Computed values

MnSn(CO)5Cl3 in the solid state (molecular solid crystallizing in P21/c, primitive cell containing 8 formula units) was studied in rev-vdW-DF2, where its mean Sn-Cl bond length equals 2.369 Å, its mean Mn-C bond length equals 1.846 Å, its mean Mn-Sn bond length equals 2.595 Å, its shortest intermolecular Cl-Cl contact equals 3.43 Å, its shortest intermolecular Cl-C contact equals 3.40 Å and its shortest intermolecular O-C contact equals 3.25 Å.